First-principles data

- reaction C6H6* → cyclo[CCHCHCHCHCH]* + H* on Si-terminated C49-TiSi2(021) (axes a < c < b): RPBE//rev-vdW-DF2 energy of the transition state relative to the gas-phase reactant 1.65 eV
- RhCl(PF3)2(ads) → Rh(PF3)2(ads) + Cl(ads) on Rh(111) at a Cl precoverage of 6.4 nm⁻², simulation cell of 1.57 nm² in the surface plane: RPBE//rev-vdW-DF2 (remark: any barrier to entering the layer is left out) energy of the transition state relative to the gas-phase reactant 0.58 eV
- the reaction Si3H8* → SiH3SiH2SiH2* + H* on Si-terminated CoSi2(111): optB88-vdW//rev-vdW-DF2 (remark: the same calculation in rev-vdW-DF2 missed its lab check; the saddle is mainly another motion than the bond's breaking) energy of the transition state relative to the gas-phase reactant -0.26 eV
- the reaction Co(iPr-dad)2* → Co(CH3CH(CH3)NCHCNCH(CH3)CH3)(iPr-dad)* + H* on Co/Si-terminated CoSi(100), iPr-dad: 1,4-diisopropyl-1,4-diazabutadiene: optB88-vdW//rev-vdW-DF2 (remark: the same calculation in rev-vdW-DF2 missed its lab check) energy of the transition state relative to the gas-phase reactant -1.44 eV